First-principles data

With DFT-r2SCAN, we obtain for Ta3Nb4Rh [#123] (remark: metallic, and in good metals electrons carry most of the heat) a B/G of 4.07, a P-wave velocity V_P of 4.69 km s⁻¹, a transverse acoustic velocity of 2.02 km s⁻¹, a mean sound velocity v_m of 2.28 km s⁻¹, a Debye temperature of 262 K and a minimum lattice thermal conductivity κ_min of 0.72 W/(m K).

With DFT-r2SCAN, we obtain for Sr4Ge5Si2 [#10] (remark: metallic, and in good metals electrons carry most of the heat) a B/G of 1.44, a P-wave velocity V_P of 4.51 km s⁻¹, a transverse acoustic velocity of 2.71 km s⁻¹, a mean sound velocity v_m of 3.00 km s⁻¹, a Debye temperature of 304 K and a minimum lattice thermal conductivity κ_min of 0.64 W/(m K).

With DFT-r2SCAN, we obtain for EuPdP [#194] (remark: metallic, and in good metals electrons carry most of the heat) a B/G of 2.28, a P-wave velocity V_P of 4.30 km s⁻¹, a transverse acoustic velocity of 2.26 km s⁻¹, a mean sound velocity v_m of 2.53 km s⁻¹, a Debye temperature of 274 K and a minimum lattice thermal conductivity κ_min of 0.65 W/(m K).

Calculations on Ba2Au4GaSi3 [#115] with DFT-r2SCAN (remark: metallic, and in good metals electrons carry most of the heat) yield a B/G of 2.14, a P-wave velocity V_P of 3.77 km s⁻¹, a transverse acoustic velocity of 2.02 km s⁻¹, a mean sound velocity v_m of 2.26 km s⁻¹, a Debye temperature of 241 K and a minimum lattice thermal conductivity κ_min of 0.56 W/(m K).

With DFT-r2SCAN, we obtain for TaIrB3 [#63] (remark: metallic, and in good metals electrons carry most of the heat) a B/G of 2.06, a P-wave velocity V_P of 6.19 km s⁻¹, a transverse acoustic velocity of 3.36 km s⁻¹, a mean sound velocity v_m of 3.75 km s⁻¹, a Debye temperature of 527 K and a minimum lattice thermal conductivity κ_min of 1.6 W/(m K).

With DFT-r2SCAN, we obtain for Hf3Zr3VBi2 [#189] (remark: metallic, and in good metals electrons carry most of the heat) a B/G of 2.19, a P-wave velocity V_P of 3.98 km s⁻¹, a transverse acoustic velocity of 2.12 km s⁻¹, a mean sound velocity v_m of 2.37 km s⁻¹, a Debye temperature of 250 K and a minimum lattice thermal conductivity κ_min of 0.57 W/(m K).

Calculations on Nb9Mo7 [#221] with DFT-r2SCAN (remark: metallic, and in good metals electrons carry most of the heat) yield a B/G of 3.14, a P-wave velocity V_P of 5.79 km s⁻¹, a transverse acoustic velocity of 2.74 km s⁻¹, a mean sound velocity v_m of 3.08 km s⁻¹, a Debye temperature of 358 K and a minimum lattice thermal conductivity κ_min of 0.95 W/(m K).

With DFT-r2SCAN, we obtain for Sc2Pd2Al3 [C2/m] (remark: metallic, and in good metals electrons carry most of the heat) a B/G of 2.18, a P-wave velocity V_P of 5.94 km s⁻¹, a transverse acoustic velocity of 3.17 km s⁻¹, a mean sound velocity v_m of 3.54 km s⁻¹, a Debye temperature of 406 K and a minimum lattice thermal conductivity κ_min of 1.0 W/(m K).

Calculations on Ti3Zn2In2 [Cmmm] with DFT-r2SCAN (remark: metallic, and in good metals electrons carry most of the heat) yield a B/G of 1.53, a P-wave velocity V_P of 5.29 km s⁻¹, a transverse acoustic velocity of 3.13 km s⁻¹, a mean sound velocity v_m of 3.46 km s⁻¹, a Debye temperature of 398 K and a minimum lattice thermal conductivity κ_min of 0.96 W/(m K).

With DFT-r2SCAN, we obtain for CaAu3Al7 [R-3c] (remark: metallic, and in good metals electrons carry most of the heat) a B/G of 2.07, a P-wave velocity V_P of 4.93 km s⁻¹, a transverse acoustic velocity of 2.67 km s⁻¹, a mean sound velocity v_m of 2.98 km s⁻¹, a Debye temperature of 338 K and a minimum lattice thermal conductivity κ_min of 0.83 W/(m K).

With DFT-r2SCAN, we obtain for Sm3InN [Pm-3m] (remark: metallic, and in good metals electrons carry most of the heat) a B/G of 1.39, a P-wave velocity V_P of 4.60 km s⁻¹, a transverse acoustic velocity of 2.79 km s⁻¹, a mean sound velocity v_m of 3.08 km s⁻¹, a Debye temperature of 318 K and a minimum lattice thermal conductivity κ_min of 0.68 W/(m K).

Calculations on Dy2Cr2C3 [#12] with DFT-r2SCAN (remark: metallic, and in good metals electrons carry most of the heat) yield a B/G of 2.03, a P-wave velocity V_P of 5.63 km s⁻¹, a transverse acoustic velocity of 3.07 km s⁻¹, a mean sound velocity v_m of 3.42 km s⁻¹, a Debye temperature of 429 K and a minimum lattice thermal conductivity κ_min of 1.2 W/(m K).

With DFT-r2SCAN, we obtain for Y2Cu2P3 [#12] (remark: metallic, and in good metals electrons carry most of the heat) a B/G of 1.68, a P-wave velocity V_P of 5.94 km s⁻¹, a transverse acoustic velocity of 3.43 km s⁻¹, a mean sound velocity v_m of 3.80 km s⁻¹, a Debye temperature of 433 K and a minimum lattice thermal conductivity κ_min of 1.0 W/(m K).

Calculations on La2B4O9 [#2] with DFT-r2SCAN yield a B/G of 1.88, a P-wave velocity V_P of 6.97 km s⁻¹, a transverse acoustic velocity of 3.89 km s⁻¹, a mean sound velocity v_m of 4.33 km s⁻¹, a Debye temperature of 592 K and a minimum lattice thermal conductivity κ_min of 1.7 W/(m K).

Calculations on Ca2NiPt3Si4 [#115] with DFT-r2SCAN (remark: metallic, and in good metals electrons carry most of the heat) yield a B/G of 2.99, a P-wave velocity V_P of 4.86 km s⁻¹, a transverse acoustic velocity of 2.34 km s⁻¹, a mean sound velocity v_m of 2.63 km s⁻¹, a Debye temperature of 305 K and a minimum lattice thermal conductivity κ_min of 0.81 W/(m K).

Calculations on BeCdSi2As4 [#82] with DFT-r2SCAN yield a B/G of 1.63, a P-wave velocity V_P of 5.42 km s⁻¹, a transverse acoustic velocity of 3.15 km s⁻¹, a mean sound velocity v_m of 3.50 km s⁻¹, a Debye temperature of 375 K and a minimum lattice thermal conductivity κ_min of 0.85 W/(m K).

With DFT-r2SCAN, we obtain for MgRh4Sn6 [#121] (remark: metallic, and in good metals electrons carry most of the heat) a B/G of 2.08, a P-wave velocity V_P of 4.82 km s⁻¹, a transverse acoustic velocity of 2.61 km s⁻¹, a mean sound velocity v_m of 2.91 km s⁻¹, a Debye temperature of 315 K and a minimum lattice thermal conductivity κ_min of 0.74 W/(m K).

With DFT-r2SCAN, we obtain for Li2ZnGeS4 [#7] a B/G of 2.03, a P-wave velocity V_P of 5.08 km s⁻¹, a transverse acoustic velocity of 2.77 km s⁻¹, a mean sound velocity v_m of 3.09 km s⁻¹, a Debye temperature of 339 K and a minimum lattice thermal conductivity κ_min of 0.80 W/(m K).

With DFT-r2SCAN, we obtain for Au3Zn7 [#12] (remark: metallic, and in good metals electrons carry most of the heat) a B/G of 4.44, a P-wave velocity V_P of 3.61 km s⁻¹, a transverse acoustic velocity of 1.50 km s⁻¹, a mean sound velocity v_m of 1.70 km s⁻¹, a Debye temperature of 205 K and a minimum lattice thermal conductivity κ_min of 0.61 W/(m K).

Calculations on Sr2SnGe [#38] with DFT-r2SCAN (remark: metallic, and in good metals electrons carry most of the heat) yield a B/G of 1.45, a P-wave velocity V_P of 3.96 km s⁻¹, a transverse acoustic velocity of 2.38 km s⁻¹, a mean sound velocity v_m of 2.63 km s⁻¹, a Debye temperature of 247 K and a minimum lattice thermal conductivity κ_min of 0.48 W/(m K).

With DFT-r2SCAN, we obtain for AgZnVO4 [#82] a B/G of 4.32, a P-wave velocity V_P of 4.31 km s⁻¹, a transverse acoustic velocity of 1.81 km s⁻¹, a mean sound velocity v_m of 2.05 km s⁻¹, a Debye temperature of 246 K and a minimum lattice thermal conductivity κ_min of 0.72 W/(m K).

Calculations on Ca2Rh [#225] with DFT-r2SCAN (remark: metallic, and in good metals electrons carry most of the heat) yield a B/G of 2.81, a P-wave velocity V_P of 4.12 km s⁻¹, a transverse acoustic velocity of 2.02 km s⁻¹, a mean sound velocity v_m of 2.27 km s⁻¹, a Debye temperature of 225 K and a minimum lattice thermal conductivity κ_min of 0.50 W/(m K).

Calculations on Er2SiO4Se [#57] with DFT-r2SCAN yield a B/G of 1.75, a P-wave velocity V_P of 5.34 km s⁻¹, a transverse acoustic velocity of 3.04 km s⁻¹, a mean sound velocity v_m of 3.38 km s⁻¹, a Debye temperature of 421 K and a minimum lattice thermal conductivity κ_min of 1.1 W/(m K).

Calculations on tantalum triselenide [#11] with r²SCAN+rVV10 (remark: metallic, and in good metals electrons carry most of the heat) yield a B/G of 1.62, a P-wave velocity V_P of 3.25 km s⁻¹, a transverse acoustic velocity of 1.89 km s⁻¹, a mean sound velocity v_m of 2.10 km s⁻¹, a Debye temperature of 224 K and a minimum lattice thermal conductivity κ_min of 0.50 W/(m K).

Calculations on lithium gallosilicate bromide sodalite (Li4Ga3Si3O12Br) with DFT-r2SCAN yield a B/G of 1.88, a P-wave velocity V_P of 5.66 km s⁻¹, a transverse acoustic velocity of 3.16 km s⁻¹, a mean sound velocity v_m of 3.51 km s⁻¹, a Debye temperature of 438 K and a minimum lattice thermal conductivity κ_min of 1.2 W/(m K).

With DFT-r2SCAN, we obtain for ZnSbF5 [#9] a B/G of 1.28, a P-wave velocity V_P of 2.83 km s⁻¹, a transverse acoustic velocity of 1.75 km s⁻¹, a mean sound velocity v_m of 1.93 km s⁻¹, a Debye temperature of 233 K and a minimum lattice thermal conductivity κ_min of 0.58 W/(m K).

Calculations on Ba2RhPtGa [#129] with DFT-r2SCAN (remark: metallic, and in good metals electrons carry most of the heat) yield a B/G of 2.29, a P-wave velocity V_P of 3.01 km s⁻¹, a transverse acoustic velocity of 1.58 km s⁻¹, a mean sound velocity v_m of 1.77 km s⁻¹, a Debye temperature of 170 K and a minimum lattice thermal conductivity κ_min of 0.36 W/(m K).

Calculations on gold cyanide [#183] with r²SCAN+rVV10 yield a B/G of 2.14, a P-wave velocity V_P of 3.70 km s⁻¹, a transverse acoustic velocity of 1.98 km s⁻¹, a mean sound velocity v_m of 2.21 km s⁻¹, a Debye temperature of 260 K and a minimum lattice thermal conductivity κ_min of 0.67 W/(m K).

With DFT-r2SCAN, we obtain for Ba2GeO2S2 [P21/m] a B/G of 1.98, a P-wave velocity V_P of 3.99 km s⁻¹, a transverse acoustic velocity of 2.19 km s⁻¹, a mean sound velocity v_m of 2.44 km s⁻¹, a Debye temperature of 258 K and a minimum lattice thermal conductivity κ_min of 0.58 W/(m K).

With r²SCAN+U, we obtain for MnNb3O8 [#8] a B/G of 3.38, a P-wave velocity V_P of 7.03 km s⁻¹, a transverse acoustic velocity of 3.24 km s⁻¹, a mean sound velocity v_m of 3.65 km s⁻¹, a Debye temperature of 453 K and a minimum lattice thermal conductivity κ_min of 1.3 W/(m K).

Calculations on BaSr(SO4)2 [#164] with DFT-r2SCAN yield a B/G of 2.50, a P-wave velocity V_P of 4.89 km s⁻¹, a transverse acoustic velocity of 2.50 km s⁻¹, a mean sound velocity v_m of 2.80 km s⁻¹, a Debye temperature of 324 K and a minimum lattice thermal conductivity κ_min of 0.83 W/(m K).

Calculations on CdI2-type magnesium iodide [#164] with r²SCAN+rVV10 yield a B/G of 1.71, a P-wave velocity V_P of 2.67 km s⁻¹, a transverse acoustic velocity of 1.53 km s⁻¹, a mean sound velocity v_m of 1.70 km s⁻¹, a Debye temperature of 156 K and a minimum lattice thermal conductivity κ_min of 0.30 W/(m K).